| Compound | Case | Method | Remark | Result |
|---|---|---|---|---|
| a-SiO₂ slab carrying 1.4 free OH per nm² of surface | etch step (*O)SiF3 + HF(g) → *OH + SiF4(g) (HF breaking the last Si-O back bond; once the site has reacted with 2 HF), at the Si that starts bonded to F at 1.56, F at 1.57, F at 1.58 and O at 1.59 Å, whose 1.59 Å bond breaks, 1.45 nm² cell | HSE06-D3(BJ)//r²SCAN+rVV10 | one patch of a glass that a learned potential made; one site of one small amorphous model; the surface is metastable, as it has a lower form | theoretical band gap of the thin slab before the reaction step, including surface states 6.79 eV; E_HOMO (slab, before reaction, vs. vacuum) -8.91 eV; lowest unoccupied level of the slab relative to the vacuum level before reaction -2.13 eV; theoretical HOMO–LUMO gap of the thin slab at the transition state, including surface states 6.83 eV; theoretical E_LUMO − E_HOMO of the reacted thin slab (surface states counted, any gas product removed) 6.78 eV; highest occupied energy level of the slab relative to vacuum after the reaction step and removal of any gaseous product -8.42 eV |
| Si(100)(2×1) with two H atoms per dimer (one on each Si) | etch step (*Si)2(*SiH)Si• + PF5(g) → (*Si)2(*SiH)SiF + PF4(g) (the dangling bond taking F from PF5), 1.18 nm² cell | r²SCAN+rVV10 | its k-points omit Γ, so the gap may be too wide | theoretical band gap of the thin slab before the reaction step, including surface states 1.12 eV |
| dimerized Si₀.₅Ge₀.₅(100)-(2×1) with all dimer atoms singly capped by chlorine | etch step (*Ge)GeCl3 → *GeCl + GeCl2(g) (GeCl2 leaving; once the site has reacted with 2 HCl), at the Ge that starts bonded to Cl at 2.15, Cl at 2.15, Cl at 2.16 and Ge at 2.49 Å, whose 2.15 Å bond breaks, whose 2.49 Å bond breaks, 1.22 nm² cell | HSE06-D3(BJ)//r²SCAN+rVV10 | includes the strain of a crowded layer; its k-points omit Γ, so the gap may be too wide; may include the relief of strain in an etched pit; one random arrangement of the alloy | theoretical E_LUMO − E_HOMO of the reacted thin slab (surface states counted, any gas product removed) 2.10 eV; highest occupied energy level of the slab relative to vacuum after the reaction step and removal of any gaseous product -6.62 eV; lowest unoccupied orbital energy ε_LUMO of the slab relative to E_vac (post-step, any volatile product removed) -4.52 eV |
| (-111) surface of monoclinic HfO₂, hydroxylated with 2.3 terminal and 2.3 bridging OH per nm² | reaction O-H* + NbF5 → O-NbF4* + HF (first ligand exchange), 1.31 nm² cell | HSE06-D3(BJ)//r²SCAN+rVV10 | - | theoretical thin-slab band gap including surface states before the reaction 5.93 eV; pre-reaction HOMO level of the slab relative to E_vac -7.76 eV; slab LUMO energy relative to vacuum before the reaction step -1.83 eV; theoretical HOMO–LUMO gap of the thin slab at the TS (including surface states) 4.83 eV; theoretical thin-slab band gap with surface states for the product surface after any gaseous product has desorbed 5.00 eV; highest occupied level of the slab relative to the vacuum level after the reaction and removal of any gaseous product -8.34 eV |
| hydroxylated α-Al₂O₃(0001) with 15.3 bridging OH per nm² | reaction O-AlMe(OiPr)* + O → O-Al(OiPr)(CH2)* + OH (hydrogen abstraction by a radical; following O-H* + AlMe2(OiPr) → O-AlMe(OiPr)* + CH4; the grafted Al is bonded to one O and one OH of the surface), 1.37 nm² cell | HSE06-D3(BJ)//r²SCAN+rVV10 | - | theoretical thin-slab band gap including surface states before the reaction 5.50 eV; pre-reaction HOMO level of the slab relative to E_vac -6.43 eV; slab LUMO energy relative to vacuum before the reaction step -0.92 eV; theoretical thin-slab band gap with surface states for the product surface after any gaseous product has desorbed 3.77 eV; highest occupied level of the slab relative to the vacuum level after the reaction and removal of any gaseous product -5.64 eV; lowest unoccupied eigenvalue of the final-state slab (E_vac = 0, any gas-phase product removed) -1.87 eV |
| 2×2 Al-adatom reconstruction of clean AlN(000-1) | reaction AlCl3(g) → AlCl2* + Cl* (dissociative adsorption; AlCl2 goes to the N rest atom and Cl to the Al adatom) at an adatom and the nearest rest atom (bare Al and bare N), 1.00 nm² cell | HSE06-D3(BJ)//r²SCAN+rVV10 | its k-points omit Γ, so the gap may be too wide | theoretical thin-slab band gap including surface states before the reaction 2.32 eV; pre-reaction HOMO level of the slab relative to E_vac -4.70 eV; slab LUMO energy relative to vacuum before the reaction step -2.38 eV; theoretical HOMO–LUMO gap of the thin slab at the TS (including surface states) 2.94 eV; theoretical band gap Eg of the thin slab with its surface states in the product-adsorbed configuration 3.88 eV |
| pristine AlN(11-20) | neutral Mg atom on Al's site, 1.07 nm² cell | HSE06-D3(BJ)//r²SCAN+rVV10 | a state is metallic, and so sensitive to the k-mesh; its electronic state is in doubt; its k-points omit Γ, so the gap may be too wide | theoretical gap of the thin slab with its surface states (with Mg in the third atomic layer) 0.39 eV; highest occupied level of the slab (with Mg in the third atomic layer, relative to vacuum) -6.49 eV; lowest unoccupied level of the slab (with Mg in the third atomic layer, relative to vacuum) -6.09 eV |
| β-Si₃N₄(0001) (Cl: 6.0 nm⁻², NH: 6.0 nm⁻²) | etch step (*N)SiCl3 + HF(g) → *NH + SiCl3F(g) (HF breaking the last Si-N back bond; once the site has reacted with 2 HCl), 1.50 nm² cell | HSE06-D3(BJ)//r²SCAN+rVV10 | includes the strain of a crowded layer; one edge is a state of the slab's back | theoretical band gap of the thin slab before the reaction step, including surface states 5.02 eV; E_HOMO (slab, before reaction, vs. vacuum) -7.13 eV; lowest unoccupied level of the slab relative to the vacuum level before reaction -2.11 eV; theoretical HOMO–LUMO gap of the thin slab at the transition state, including surface states 4.99 eV; theoretical E_LUMO − E_HOMO of the reacted thin slab (surface states counted, any gas product removed) 5.00 eV; highest occupied energy level of the slab relative to vacuum after the reaction step and removal of any gaseous product -6.90 eV |
| Ge(100)(2×1) with two F atoms per dimer (one on each Ge) | etch step (*Ge)2GeF2 + H2O(g) → (*Ge)GeF2(OH) + *GeH (H2O breaking the Ge-Ge back bond; once the site has reacted with 1 F2), 1.28 nm² cell | r²SCAN+rVV10 | its k-points omit Γ, so the gap may be too wide | theoretical band gap of the thin slab before the reaction step, including surface states 1.36 eV; theoretical HOMO–LUMO gap of the thin slab at the transition state, including surface states 1.39 eV; theoretical energy gap Eg of the thin slab with its surface states after reaction, before product desorption 1.45 eV |
| hexagonal La₂O₃, clean (0001) surface | etch step Cl2(g) → Cl (on 1 La) + Cl (on 2 La and 1 O) (Cl2 breaking its Cl-Cl bond), 1.20 nm² cell | HSE06-D3(BJ)//r²SCAN+rVV10 | the molecule's bond ends only stretched, and its full parting wasn't followed | theoretical energy gap Eg of the thin slab with its surface states after reaction, before product desorption 4.28 eV |
| bare bixbyite In2O3(111) | etch step *In + *OH + HCl(g) → *In-Cl + H2O(g) (HCl turning OH into H2O; once the site has reacted with 1 HCl), 1.78 nm² cell | HSE06-D3(BJ)//r²SCAN+rVV10 | - | theoretical band gap of the thin slab before the reaction step, including surface states 2.38 eV; E_HOMO (slab, before reaction, vs. vacuum) -7.20 eV; lowest unoccupied level of the slab relative to the vacuum level before reaction -4.82 eV; theoretical E_LUMO − E_HOMO of the reacted thin slab (surface states counted, any gas product removed) 2.40 eV; highest occupied energy level of the slab relative to vacuum after the reaction step and removal of any gaseous product -7.48 eV; lowest unoccupied orbital energy ε_LUMO of the slab relative to E_vac (post-step, any volatile product removed) -5.07 eV |